When tetragonal Cu4 In1 Zn8 [I4/mmm] is calculated with r2SCAN, the states at the Fermi level per eV per atom of its element (Cu 3d) is 0.070, the states at the Fermi level per eV per atom of its element (Zn 3d) is 0.007, the states at the Fermi level per eV per atom of its element (In 5s) is 0.23 and the states at the Fermi level per eV per atom of its element (In 5p) is 0.18.
When orthorhombic La1 Ru1 Zn2 [Pnma] is calculated with r2SCAN, the states at the Fermi level per eV per atom of its element (La 5d) is 0.66, the states at the Fermi level per eV per atom of its element (La 4f) is 0.10, the states at the Fermi level per eV per atom of its element (Ru 4d) is 0.87 and the states at the Fermi level per eV per atom of its element (Zn 3d) is 0.019.
We ran r2SCAN+rVV10 on monoclinic C4H5EuN2O7S [P2_1/c] and found that its states at the Fermi level per eV per atom of its element (Eu 5d) is 0.014, its states at the Fermi level per eV per atom of its element (Eu 4f) is 2.10, its states at the Fermi level per eV per atom of its element (C 2p) is 0.13, its states at the Fermi level per eV per atom of its element (O 2p) is 0.034, its states at the Fermi level per eV per atom of its element (N 2p) is 0.021 and its states at the Fermi level per eV per atom of its element (H 1s) is 0.00.
We ran r2SCAN+U on orthorhombic Co1 Ga2 Ir1 O8 [Cmmm] and found that its states at the Fermi level per eV per atom of its element (Co 3d) is 0.058, its states at the Fermi level per eV per atom of its element (Ga 4s) is 0.002, its states at the Fermi level per eV per atom of its element (Ga 4p) is 0.017, its states at the Fermi level per eV per atom of its element (Ir 5d) is 1.22 and its states at the Fermi level per eV per atom of its element (O 2p) is 0.22.
We ran r2SCAN on orthorhombic Al4 Ni2 Sc5 [Pbam] and found that its states at the Fermi level per eV per atom of its element (Sc 3d) is 0.77, its states at the Fermi level per eV per atom of its element (Ni 3d) is 0.26 and its states at the Fermi level per eV per atom of its element (Al 3p) is 0.33.
When Y11Mg9Zn4 [Cmmm] is calculated with r2SCAN, the states at the Fermi level per eV per atom of its element (Y 4d) is 1.30 and the states at the Fermi level per eV per atom of its element (Zn 3d) is 0.016.
When orthorhombic Si6 Ti1 V2 [C222] is calculated with r2SCAN, the states at the Fermi level per eV per atom of its element (Ti 3d) is 0.55, the states at the Fermi level per eV per atom of its element (V 3d) is 0.86 and the states at the Fermi level per eV per atom of its element (Si 3p) is 0.072.
When orthorhombic Al3 Ni1 V12 [Pmmm] is calculated with r2SCAN, the states at the Fermi level per eV per atom of its element (V 3d) is 1.34, the states at the Fermi level per eV per atom of its element (Ni 3d) is 0.43 and the states at the Fermi level per eV per atom of its element (Al 3p) is 0.27.
We ran r2SCAN on hexagonal Au1 C2 In1 Zr4 [P-6m2] and found that its states at the Fermi level per eV per atom of its element (Zr 4d) is 0.68, its states at the Fermi level per eV per atom of its element (Au 5d) is 0.087, its states at the Fermi level per eV per atom of its element (In 5s) is 0.031, its states at the Fermi level per eV per atom of its element (In 5p) is 0.22 and its states at the Fermi level per eV per atom of its element (C 2p) is 0.11.
When MnFeZnN [R3m] is calculated with r2SCAN, the states at the Fermi level per eV per atom of its element (Mn 3d) is 0.55, the states at the Fermi level per eV per atom of its element (Fe 3d) is 0.84, the states at the Fermi level per eV per atom of its element (Zn 3d) is 0.013 and the states at the Fermi level per eV per atom of its element (N 2p) is 0.17.
When hexagonal Ag3 Sc1 Zn2 [P6_3/mmc] is calculated with r2SCAN, the states at the Fermi level per eV per atom of its element (Sc 3d) is 1.26, the states at the Fermi level per eV per atom of its element (Ag 4d) is 0.054 and the states at the Fermi level per eV per atom of its element (Zn 3d) is 0.008.
When monoclinic Sb2 Sn4 Zr3 [C2] is calculated with r2SCAN, the states at the Fermi level per eV per atom of its element (Zr 4d) is 0.52, the states at the Fermi level per eV per atom of its element (Sn 5s) is 0.037, the states at the Fermi level per eV per atom of its element (Sn 5p) is 0.18, the states at the Fermi level per eV per atom of its element (Sb 5s) is 0.035 and the states at the Fermi level per eV per atom of its element (Sb 5p) is 0.15.
We ran r2SCAN on tetragonal La1 Mg1 Sn2 [I-42m] and found that its states at the Fermi level per eV per atom of its element (La 5d) is 0.19, its states at the Fermi level per eV per atom of its element (La 4f) is 0.040, its states at the Fermi level per eV per atom of its element (Sn 5s) is 0.013 and its states at the Fermi level per eV per atom of its element (Sn 5p) is 0.16.
When monoclinic Cu2 Sc8 Zn1 [C2/m] is calculated with r2SCAN, the states at the Fermi level per eV per atom of its element (Sc 3d) is 0.92, the states at the Fermi level per eV per atom of its element (Cu 3d) is 0.082 and the states at the Fermi level per eV per atom of its element (Zn 3d) is 0.025.
We ran r2SCAN on monoclinic Ba3 Mg1 Sn3 [C2/m] and found that its states at the Fermi level per eV per atom of its element (Ba 5d) is 0.19, its states at the Fermi level per eV per atom of its element (Sn 5s) is 0.013 and its states at the Fermi level per eV per atom of its element (Sn 5p) is 0.11.
We ran r2SCAN+rVV10 on TaWTe4 [Cm] and found that its states at the Fermi level per eV per atom of its element (Ta 5d) is 0.57, its states at the Fermi level per eV per atom of its element (W 5d) is 0.60, its states at the Fermi level per eV per atom of its element (Te 5s) is 0.011 and its states at the Fermi level per eV per atom of its element (Te 5p) is 0.26.
We ran r2SCAN on orthorhombic Ca2 Rh2 Sn1 [Immm] and found that its states at the Fermi level per eV per atom of its element (Ca 3d) is 0.27, its states at the Fermi level per eV per atom of its element (Rh 4d) is 0.68, its states at the Fermi level per eV per atom of its element (Sn 5s) is 0.058 and its states at the Fermi level per eV per atom of its element (Sn 5p) is 0.76.
When La8CoNiIr2 [Cmmm] is calculated with r2SCAN, the states at the Fermi level per eV per atom of its element (La 5d) is 0.81, the states at the Fermi level per eV per atom of its element (La 4f) is 0.074, the states at the Fermi level per eV per atom of its element (Co 3d) is 0.24, the states at the Fermi level per eV per atom of its element (Ni 3d) is 0.15 and the states at the Fermi level per eV per atom of its element (Ir 5d) is 0.12.
We ran r2SCAN on TaMo7 [Pmmm] and found that its states at the Fermi level per eV per atom of its element (Ta 5d) is 0.28 and its states at the Fermi level per eV per atom of its element (Mo 4d) is 0.44.
When orthorhombic In1 Pt2 Sc2 [Immm] is calculated with r2SCAN, the states at the Fermi level per eV per atom of its element (Sc 3d) is 0.63, the states at the Fermi level per eV per atom of its element (Pt 5d) is 0.13, the states at the Fermi level per eV per atom of its element (In 5s) is 0.022 and the states at the Fermi level per eV per atom of its element (In 5p) is 0.42.
When orthorhombic Pd1 Pt3 Y4 [Pmm2] is calculated with r2SCAN, the states at the Fermi level per eV per atom of its element (Y 4d) is 0.84, the states at the Fermi level per eV per atom of its element (Pd 4d) is 0.11 and the states at the Fermi level per eV per atom of its element (Pt 5d) is 0.13.
When cubic Hf1 Mo1 Pt1 Zr1 [F-43m] is calculated with r2SCAN, the states at the Fermi level per eV per atom of its element (Hf 5d) is 0.29, the states at the Fermi level per eV per atom of its element (Zr 4d) is 0.32, the states at the Fermi level per eV per atom of its element (Mo 4d) is 0.27 and the states at the Fermi level per eV per atom of its element (Pt 5d) is 0.33.
When orthorhombic Pt1 Sc2 Se1 [Cmcm] is calculated with r2SCAN, the states at the Fermi level per eV per atom of its element (Sc 3d) is 0.94, the states at the Fermi level per eV per atom of its element (Pt 5d) is 0.16 and the states at the Fermi level per eV per atom of its element (Se 4p) is 0.080.
We ran r2SCAN on DyPt3B [P4mm] and found that its states at the Fermi level per eV per atom of its element (Dy 5d) is 0.18, its states at the Fermi level per eV per atom of its element (Pt 5d) is 0.084 and its states at the Fermi level per eV per atom of its element (B 2p) is 0.11.
We ran r2SCAN on tetragonal Au4 Sn1 Sr2 Zn3 [P-4m2] and found that its states at the Fermi level per eV per atom of its element (Sr 4d) is 0.47, its states at the Fermi level per eV per atom of its element (Au 5d) is 0.055, its states at the Fermi level per eV per atom of its element (Zn 3d) is 0.006, its states at the Fermi level per eV per atom of its element (Sn 5s) is 0.024 and its states at the Fermi level per eV per atom of its element (Sn 5p) is 0.52.
We ran r2SCAN on hexagonal Ge2 Mg3 Pt1 Y3 [P-62m] and found that its states at the Fermi level per eV per atom of its element (Y 4d) is 0.44, its states at the Fermi level per eV per atom of its element (Pt 5d) is 0.083, its states at the Fermi level per eV per atom of its element (Ge 4s) is 0.003 and its states at the Fermi level per eV per atom of its element (Ge 4p) is 0.18.
When orthorhombic Mn1 Ni1 S4 [Imma] is calculated with r2SCAN, the states at the Fermi level per eV per atom of its element (Ni 3d) is 0.11, the states at the Fermi level per eV per atom of its element (Mn 3d) is 0.025 and the states at the Fermi level per eV per atom of its element (S 3p) is 0.11.
When orthorhombic Ge1 Se5 Sr2 Te1 [Cmc2_1] is calculated with r2SCAN+rVV10, the states at the Fermi level per eV per atom of its element (Sr 4d) is 0.024, the states at the Fermi level per eV per atom of its element (Ge 4s) is 0.099, the states at the Fermi level per eV per atom of its element (Ge 4p) is 0.095, the states at the Fermi level per eV per atom of its element (Te 5s) is 0.008, the states at the Fermi level per eV per atom of its element (Te 5p) is 0.23 and the states at the Fermi level per eV per atom of its element (Se 4p) is 0.080.
When Ge5As2Te8 [P-3m1] is calculated with r2SCAN+rVV10, the states at the Fermi level per eV per atom of its element (Ge 4s) is 0.00, the states at the Fermi level per eV per atom of its element (Ge 4p) is 0.003, the states at the Fermi level per eV per atom of its element (As 4s) is 0.00, the states at the Fermi level per eV per atom of its element (As 4p) is 0.010, the states at the Fermi level per eV per atom of its element (Te 5s) is 0.00 and the states at the Fermi level per eV per atom of its element (Te 5p) is 0.002.
When tetragonal Al1 Pt9 Zr2 [P4/mmm] is calculated with r2SCAN, the states at the Fermi level per eV per atom of its element (Zr 4d) is 0.075, the states at the Fermi level per eV per atom of its element (Pt 5d) is 0.37 and the states at the Fermi level per eV per atom of its element (Al 3p) is 0.055.
We ran r2SCAN on orthorhombic Rh1 Sc1 Si2 [Pnma] and found that its states at the Fermi level per eV per atom of its element (Sc 3d) is 0.28, its states at the Fermi level per eV per atom of its element (Rh 4d) is 0.12 and its states at the Fermi level per eV per atom of its element (Si 3p) is 0.086.
We ran r2SCAN on tetragonal In1 Sn2 Sr2 [P4/mnc] and found that its states at the Fermi level per eV per atom of its element (Sr 4d) is 0.20, its states at the Fermi level per eV per atom of its element (In 5s) is 0.11, its states at the Fermi level per eV per atom of its element (In 5p) is 0.22, its states at the Fermi level per eV per atom of its element (Sn 5s) is 0.040 and its states at the Fermi level per eV per atom of its element (Sn 5p) is 0.19.